Computed values

## (101)-oriented Pt8In2As surface (P4/mmm, No. 123), terminated by a half-occupied layer of Pt over Pt and Pt
r²SCAN results
surface energy: 1.70 J/m²

## LiBeP (P4/nmm, No. 129), P_{i}, in the growth that favours it most
r2SCAN with HSE06 band edges results
formation energy with Fermi level at valence band top (charge +1): 2.67 eV
formation energy with Fermi level at valence band top (charge 0): 3.58 eV
formation energy with Fermi level at valence band top (charge -1): 4.22 eV

## In2F3 (C2/m), (100) surface, ending in In over F, from the bulk band edges
HSE results
ionization potential: 4.96 eV

## BaBiSe2F (P4/nmm, No. 129), V_{F}
r2SCAN+rVV10 with HSE06 band edges results
remark: By its imaginary polar vibration the perfect crystal would distort at 0 K, and these numbers are for the undistorted form
transition level above valence band (+1/0): 1.04 eV
transition level below conduction band (+1/0): 0.00 eV